Calculated properties

[DFT-r2SCAN] Y5MgRu4 (space group P4/mmm): Re(ε) at 633 nm = -3.5, Im(ε) at 633 nm = 13
[DFT-r2SCAN] K2Bi2O5 (space group P1): occupation n_2p per O atom = 5.0, normalized first moment of the occupied O 2p projected density of states about the VBM = -1.65 eV
[DFT-r2SCAN] TaNbInC (space group P-6m2): nearest-neighbour Ta–C distance = 2.18 angstrom, nearest-neighbour Nb–C distance = 2.20 angstrom, nearest-neighbour Ta–In distance = 3.02 angstrom, nearest-neighbour Nb–In distance = 3.04 angstrom
[DFT-r2SCAN] Na2PtS2 (space group Cmc21): Pugh's ratio B/G = 2.41, longitudinal wave velocity = 3.73 km s⁻¹, shear wave velocity = 1.93 km s⁻¹, average sound velocity = 2.16 km s⁻¹, Debye temperature = 237 K, κ_min = 0.57 W/m-K
[DFT-r2SCAN] GaPO4 (gallium phosphate) (space group I-4): hole effective mass in the ab plane = 8.1 m0, effective mass of holes in the c direction = 12 m0
[DFT-r2SCAN] La3Ir3O11 (space group Pn-3): ε2 at 3 eV excluding the intraband (Drude) term = 2.0, ε2 at 5 eV excluding the intraband (Drude) term = 2.9
[r²SCAN+rVV10] CsErZnSe3 (space group Cmcm): electron m* (∥ a) = 0.25 m0, effective electron mass in the c direction = 1.3 m0, electron effective mass along the b axis = 2.2 m0
[DFT-r2SCAN] MnPdPtIn (space group I-4m2): nearest-neighbour Mn–Pd distance = 2.77 angstrom, nearest-neighbour Mn–Pt distance = 2.77 angstrom, nearest-neighbour Pd–In distance = 2.77 angstrom
[DFT-r2SCAN] Hf8Sb2As (space group C2/m): mean atomic volume = 21.9 Å^3/atom
[DFT-r2SCAN] HfCoB3 (space group Cmcm): Hf 5d partial density of states at the Fermi level per eV per Hf atom = 0.15, Co 3d partial density of states at the Fermi level per eV per Co atom = 0.39, B 2p partial density of states at the Fermi level per eV per B atom = 0.050
[DFT-r2SCAN] CeS (cerium monosulfide) (space group Fm-3m): ε2 at 0.5 eV excluding the intraband (Drude) term = 37, ε2 at 0.75 eV excluding the intraband (Drude) term = 38, ε2 at 1 eV excluding the intraband (Drude) term = 19, ε2 at 1.25 eV excluding the intraband (Drude) term = 14, ε2 at 1.5 eV excluding the intraband (Drude) term = 6.5, ε2 at 2 eV excluding the intraband (Drude) term = 9.3
[r²SCAN+rVV10] Cs2CaCe2S6 (space group C2/m): mean Bader basin volume V_Bader of Cs = 38.0 Å³, mean Bader basin volume V_Bader of Ca = 13.7 Å³, mean Bader basin volume V_Bader of Ce = 18.5 Å³, mean Bader basin volume V_Bader of S = 34.5 Å³
[DFT-r2SCAN] Ta8Mo (space group I4/mmm): mean Bader basin volume V_Bader of Ta = 17.7 Å³, mean Bader basin volume V_Bader of Mo = 18.4 Å³
[DFT-HSE06] C18H10FeN4 (space group P-1): calculated minimum direct energy gap = 2.01 eV, calculated electronic band gap Eg with SOC included = 1.99 eV
[r²SCAN+U] NiPd(BO3)2 (space group R-3): conduction-band effective mass = 7.00 m0
[DFT-r2SCAN] Y2ScZrO (space group P4/mmm): Y 4d partial density of states at the Fermi level per eV per Y atom = 0.58, Sc 3d partial density of states at the Fermi level per eV per Sc atom = 0.84, Zr 4d partial density of states at the Fermi level per eV per Zr atom = 0.91, O 2p partial density of states at the Fermi level per eV per O atom = 0.040